Compound & System & Functional & Remark & Result \\
\hline
rearranged form of amorphous InGaZnO4 with OH & recoil ejection of Ga(OH) from the surface, kick along the outward normal to the group Ga(OH) as a whole, which has 3 Ga-O bonds to the surface and whose Ga lies 2.48 Å below the highest atom, 1.16 nm² cell at 0 K, one trajectory after a recoil of 16.61 eV, the departing fragment being the kicked atoms with any ligands that hung on them, less any that have broken away & r²SCAN molecular dynamics & may be off, as the trajectory didn't conserve energy well; a learned potential made the glass & surface-normal kinetic energy of the escaping fragment at 8.73 fs 15.32 eV; surface-normal kinetic energy of the escaping fragment at 17.73 fs 12.93 eV; surface-normal kinetic energy of the escaping fragment at 28.23 fs 10.15 eV; surface-normal kinetic energy of the escaping fragment at 38.73 fs 7.84 eV; surface-normal kinetic energy of the escaping fragment at 52.23 fs 5.76 eV; surface-normal kinetic energy of the escaping fragment at 65.73 fs 4.95 eV \\
pristine RuAl (110) facet & C atom (bonded to H and 2 C, and to Ru of the surface; one of 4 alike) of intact adsorbed aniline, 1.00 nm⁻² coverage & RPBE ΔSCF on r²SCAN+rVV10 geometries & not checked against measurements & core-level C 1s binding-energy shift (relative to C bonded to H and 2 C in gaseous aniline, a mean over 4 such atoms, after adding the adsorbate-free surface's work function) -0.97 eV \\